{"compound": "K interstitial in a-TeO2", "system": "charge +1, Fermi level at the gap centre, ⟨lowest-energy site⟩ averaged over the simulation cells", "method": "HSE06 on r2SCAN geometries", "remark": "not checked against measurements; a learned potential made the glass", "E_sol vs. isolated K atom [eV]": -2.98}
{"compound": "α-quartz GeO2", "system": "defect pair of Hf replacing Ge and a H interstitial, charge 0, spin 1/2, about C1 symmetry, nucleus: O with 2 Ge at 1.73 to 1.78 Å, 1.78 Å from the atom with the most spin", "method": "r2SCAN on HSE06 geometries", "remark": "this charge is never the stable one", "quadrupolar coupling constant χ of oxygen-17 [MHz]": -7.63, "local spin population from Voronoi analysis [electrons]": 0.025}
{"compound": "gaseous PMe2(iPr)", "system": "name: isopropyldimethylphosphine", "method": "binary-encounter-Bethe (BEB) theory on G0W0 levels//ωB97X-D3(BJ)", "remark": "not checked against measurements", "kiz (Maxwellian, Te = 2 eV) [m³/s]": 6.2e-16, "kiz (Maxwellian, Te = 3 eV) [m³/s]": 4.5e-15, "kiz (Maxwellian, Te = 5 eV) [m³/s]": 2.8e-14, "kiz (Maxwellian, Te = 10 eV) [m³/s]": 1.4e-13}
{"compound": "amorphous HfO2 with 6.7 OH per nm²", "system": "band of the antisymmetric Hf-O stretch of OH bonded to two Hf (mixed with the Hf-O stretch of O bonded to two Hf; the lower in wavenumber of 2 such; 2 modes per cell) at the reacting site after the step O-HfCl3* + H2O → O-HfCl2(OH)* + HCl (earlier: HfCl4 binds at O-H and loses Cl as HCl), 1.2 nm² cell", "method": "r2SCAN+rVV10", "remark": "such values missed their lab check in r2SCAN+rVV10; one small patch, and a learned potential made the glass; the product may have lower forms; less sure, as it couples to atoms that were held", "intensity-weighted band centre (harmonic) [1/cm]": 434, "ν̃_harm with H replaced by ²H [1/cm]": 397}
{"compound": "freestanding HfO2 membrane with (111) faces and 6 cation layers, derived from the monoclinic P21/c polymorph", "system": "bare slab, 2 Y_Hf + 1 V_O per 49 Å² cell, Y in the topmost cation layer", "method": "LDA on r2SCAN+rVV10 geometries", "remark": "the same calculation in r2SCAN+rVV10 missed its lab check", "segregation energy of Y dopants from mid-film sites (negative if energetically favourable) [eV per Y]": -0.969}
{"compound": "clean Ag(100) surface after uptake of 12.0 F atoms/nm²", "system": "1.33 nm² slab cell", "method": "r2SCAN+rVV10", "remark": "a rebuilt layer, which a real surface needn't reach", "average Bader atomic charge before the modification, for lifted surface Ag bonded to 5 of the added F [e]": -0.02, "mean net Bader charge after modification, lifted surface Ag atoms bonded to 5 added F atoms [e]": 0.79, "pre-modification mean bond distance of intact back bonds to Ag for lifted surface Ag coordinated by 5 added F [Å]": 2.883, "Ag–Ag distance following modification, averaged over the intact back bonds of a lifted surface Ag carrying 5 added F [Å]": 3.235}
{"compound": "β-phase Ga2O3(-201) with an amorphous Al2O3 overlayer", "system": "O atom (bonded to 3 Al at 1.78 to 1.93 Å; 2.3 Å from the defect's centre; 4.3 Å into the amorphous Al2O3 from the interface) at an O vacancy (charge 0; 2.6 Å into the amorphous Al2O3 from the interface) in a stack", "method": "r2SCAN ΔSCF on HSE06 geometries", "remark": "atoms' shifts narrowly missed their lab check; one small model of the interface; the glass has partly ordered", "O 1s chemical shift relative to the same atom in the absence of the defect [eV]": 0.14}
{"compound": "reactant complex of the gas-phase oxidative addition Ru(PhEt) + SiHCl3 → RuH(SiCl3)(PhEt)", "system": "triplet; PhEt: ethylbenzene", "method": "PW6B95-D3(BJ)//ωB97X-D3(BJ) (ωB97X-V for some structures)", "remark": "not checked against measurements", "ΔH(298 K) relative to separated reactants [kJ/mol]": -21.2}
{"compound": "reaction Zr(CH3O)(MeCp)2* → Zr(CH3O)(MeCp)* + (MeCp)* on Al-terminated D023-ZrAl3(110)", "method": "rev-vdW-DF2", "remark": "this method puts whole depositions too far uphill", "energy change of the surface reaction, each species adsorbed on its own [eV]": -0.26}
{"compound": "protonolysis reaction Ga(NH2)F2(g) + NH3(g) → Ga(NH2)2F(g) + HF(g)", "method": "collision-limit rate theory on PW6B95-D3(BJ)//ωB97X-D3(BJ)", "remark": "the same calculation in ωB97M-V missed its lab check on rates; no saddle was found, and the real rate may be far lower; the pair may be trapped as a complex", "log10 k∞ at 100 °C (upper limit, k∞ in cm³ molecule⁻¹ s⁻¹)": -15.2, "log10 k∞ at 200 °C (upper limit, k∞ in cm³ molecule⁻¹ s⁻¹)": -13.8, "log10 k∞ at 300 °C (upper limit, k∞ in cm³ molecule⁻¹ s⁻¹)": -12.8, "log10 k∞ at 400 °C (upper limit, k∞ in cm³ molecule⁻¹ s⁻¹)": -12.1}
{"compound": "amorphous In-Ga-Zn oxide (In:Ga:Zn = 3:1:1)", "system": "O atom (bonded to 3 In and 1 Ga; 3.28 Å from the defect) at interstitial H (charge -1; as a hydroxyl; nearest metals Ga at 2.5 Å, In at 2.7 Å, Ga at 2.7 Å, In at 2.9 Å and Ga at 3.1 Å)", "method": "HSE06 on r2SCAN geometries", "remark": "such values missed their lab check; a learned potential made the glass; it may ionize in a larger cell; metals trap two of the electrons, and in HSE06 such forms are almost never as stable as charge +1; includes a lasting rearrangement of the glass", "¹⁷O quadrupolar coupling constant C_Q [MHz]": 1.59}
{"compound": "fourth transition state in the aqueous cleavage of the Si-Si bond of SiF3-SiH(SiH3)2 (a cluster model of silicon) by F⁻", "system": "3 further explicit waters, etchant at 1 mol/L, associative path; at this point: 2 H transfers", "method": "ωB97M-V/SMD//B3LYP-D4", "intrinsic atomic orbital (IAO) charge on the Si center [e]": 2.07, "IAO partial charge of the leaving silicon atom [e]": -0.41}
{"compound": "amorphous indium gallium oxide with an atomic In:Ga ratio of 2:1", "system": "In atom (bonded to 4 O; 3.41 Å from the defect) at interstitial H (charge -1; as H on metal; nearest metals In at 1.7 Å, Ga at 2.6 Å, In at 2.8 Å, In at 3.0 Å and In at 3.4 Å)", "method": "LAK on r2SCAN geometries", "remark": "such values missed their lab check, which had only other elements; a learned potential made the glass; usually not the lowest form at this charge; includes a lasting rearrangement of the glass", "¹¹⁵In C_Q [MHz]": -187}
{"compound": "(101)-oriented alpha-cristobalite SiO2 with 4.9 Q3 Si-OH surface sites per nm²", "system": "band of the Si-O stretch of OH bonded to Si (mixed with the motion of the slab's own bonds; bend of CH bonded to two C and Ir; one mode per cell) at the reacting site after the step O-H* + Ir(MeCp)(chd) → O-Ir(chd)* + MeCpH (chd = 1,3-cyclohexadiene), 1.6 nm² per periodic cell", "method": "r2SCAN+rVV10", "remark": "such values missed their lab check in r2SCAN+rVV10; the product may have lower forms", "vibrational frequency in the harmonic approximation [1/cm]": 975}
{"compound": "amorphous indium zinc oxide with an atomic In:Zn ratio of 1:5", "system": "O atom (bonded to 3 In and 1 Zn at 1.96 to 2.44 Å), no defects, quench #5", "method": "r2SCAN with semicore states", "remark": "such values missed their lab check; a learned potential made the glass", "¹⁷O quadrupolar coupling constant C_Q [MHz]": 2.67}
{"compound": "Ge(100)-(2×1), with one OH and one H on each dimer, and every OH on the same side of the row", "method": "r2SCAN+rVV10", "remark": "a thin slab's edges, which may be those of its other face", "vacuum-aligned conduction band minimum [eV]": -3.74}
{"compound": "InGaZnO4 (amorphous, quench rate = 3 K/ps)", "system": "O atom (neighbours Zn at 1.96 Å (which has 4 O), In at 2.10 Å (6 O), Zn at 2.14 Å (4 O), In at 2.20 Å (5 O)), no defects, quench #6", "method": "r²SCAN", "remark": "not checked against measurements; a learned potential made the glass", "initial-state O 1s binding energy relative to the average for oxygen in the defect-free film [eV]": -0.46}
{"compound": "rutile SnO2", "space_group": "P42/mnm", "system": "F on O's site next to Zn on Sn's site, charge 0, spin 1/2, about Cs symmetry, nucleus: Sn with 6 O at 2.01 to 2.08 Å, 4.71 Å from the atom with the most spin", "method": "HSE", "remark": "the isotropic part lacks core polarization", "a_iso(¹¹⁹Sn) [MHz]": 13.7, "A_dip(¹¹⁹Sn) (A∥ = A_iso + 2A_dip) [MHz]": 0.32}
{"compound": "bare cubic TaN(100), distorted", "system": "N atom (bonded to H, C and N, and to Ta of the surface) of intact adsorbed benzotriazole, coverage 0.65 per nm²", "method": "RPBE ΔSCF on r2SCAN+rVV10 geometries", "remark": "not checked against measurements; the thin slab distorts; the surface is metastable, as it has a lower form; the slab is probably too thin, so it may be 0.4 eV off", "core-level N 1s binding-energy shift (relative to N bonded to H, C and N in gaseous benzotriazole, after adding the adsorbate-free surface's work function) [eV]": -2.89}
{"compound": "a-In–Ga–Zn–O with cation ratio In:Ga:Zn = 2:1:2", "system": "H atom (of a hydroxyl; nearest O at 0.965 and 2.69 Å; its O has Zn at 2.13 Å (which has 5 O), In at 2.21 Å (6 O), Zn at 2.21 Å (5 O)) at interstitial H (charge -1; as a hydroxyl; nearest metals In at 2.7 Å, Zn at 2.7 Å, Zn at 2.7 Å, Ga at 2.9 Å and Zn at 3.0 Å)", "method": "LAK on r2SCAN geometries", "remark": "such values missed their lab check, which had only other elements; a learned potential made the glass; metals trap two of the electrons, and in HSE06 such forms are almost never as stable as charge +1; includes a lasting rearrangement of the glass", "²H quadrupole coupling C_Q (eQV_zz/h) [MHz]": 0.311, "ηQ": 0.04}
{"compound": "RuO2", "space_group": "P42/mnm", "system": "interstitial F, another low site, F next to 2 Ru and 4 O, host O displaced off the lattice sites, 1.19 Å from the nearest ideal O site", "method": "r²SCAN", "remark": "not checked against measurements; run without spin, though r2SCAN would give the crystal moments", "ZPE-uncorrected site energy measured from the r2SCAN-preferred fluorine site (coordination of 3 Ru and 4 O, host oxygen displaced off the lattice sites) [eV]": 0.04}
{"compound": "ordered Mg0.25Zn0.75Se", "space_group": "P-43m", "system": "Be replacing Mg, ordered alloy", "method": "r²SCAN", "Bader charge on Be for defect charge state q = 0 [e]": 1.64}
{"compound": "•Si≡Si3 defect near the HfO2/Si(001) interface", "system": "0.7 Å into the Si from interface 2, the lower (001) face of Si against HfO2, total charge 0, reaction: Si-H + NH3 → Si-NH2 + H2", "method": "r2SCAN+rVV10", "remark": "one path at one site in one model; an end point may not be fully relaxed; not checked against measurements", "ΔEIS relative to a lone neutral passivated DB and NH3 gas [eV]": -0.88}
{"compound": "the aqueous cleavage of the Si-O bond of SiF3-OHf(OH)3 (a cluster model of a silicate of Hf) by F⁻", "system": "3 further explicit waters, etchant at 1 mol/L, an alternative to the lowest path found, associative path", "method": "PBE0-D3(BJ)/SMD//B3LYP-D4", "remark": "this method missed its lab check; the metal has fewer neighbors than in many solids, so may react far more easily than its film; the metal may hold too few waters; forms with a further bridge, which can be much lower, were left out", "ΔG‡ at 25 °C (maximum rise in G from the reactants or any prior minimum) [kJ/mol]": 41.2}